DFT results

Q: What does MACE-MPA-0+D3(BJ) (machine-learned potential) give for In$_7$GaAl$_2$P$_8$Sb$_2$ [Pm]?
A: The formation energy is -0.2 eV/atom.

Q: What does hybrid DFT (HSE06) give for the (010) facet of ordered Mn$_2$Ga$_{0.5}$Al$_{2.5}$ [C2/m] (film thickness 7.9 Å) (remark: doubtful: it includes the strain energy of another functional's geometry)?
A: The surface energy is 1.3 J/m2.